Calculated properties

Formula; System; Theory; Remark; Quadrupole coupling C_Q of ¹¹⁵In [MHz]
amorphous InZnO_x (In/Zn = 2/1); "In atom (bonded to 5 O; 3.75 Å from the defect) at an O vacancy with one H 2.5 Å away (charge -1; as H on metal; the missing O was bonded to 4 In; the metals nearest to the vacant site are In at 1.6 Å, In at 1.9 Å, In at 2.4 Å, In at 2.6 Å and Zn at 3.6 Å)"; HSE06 on r2SCAN geometries; "such values missed their lab check, which had only other elements; a learned potential made the glass; it may ionize in a larger cell; metals trap two of the electrons, and in HSE06 such forms are almost never as stable as charge +1; the sign means little, as η is near 1"; 171